compound; symmetry; case; method; remark; result
BaAg₂SnSe₄; I222, no. 23; (010) slab, 11.6 Å film; GGA-PBE; -; VBM depth below vacuum 5.3 eV
ordered TaAs₀.₅P₀.₅; Imm2, no. 44; (010) slab, 5.1 Å film; PET-OMat-S (machine-learned potential); -; γ_surf 2.5 J m-2
ordered Sn₀.₅Ge₀.₅O₂; P2₁/c, no. 14; -; GW (G0W0@PBE); -; calculated Eg 1.9 eV
wurtzite AlAs; -; (10-10) slab, 13.8 Å film; RPBE; doubtful: it includes the strain energy of another functional's geometry; γ_surf 0.5 J m-2